Within B3LYP-D4/C-PCM with 12 explicit outer waters, [Ce(C7H3NO4)(H2O)6]+ in water (capped square antiprismatic, doublet, ligand bound by 2 carboxyl O and 1 ring N; ligand, in any protonation state: dipicolinate) is found to have a mean cerium–carboxyl oxygen bond length of 2.503 angstrom, an average Ce–N(ring) bond length of 2.670 angstrom, a mean bond length ⟨Ce–Ow⟩ of 2.634 angstrom, a no. of H-bonds donated to outer H₂O of 11 and a hydrogen-bond number NHB (donor: outer waters, acceptor: solute) of 7.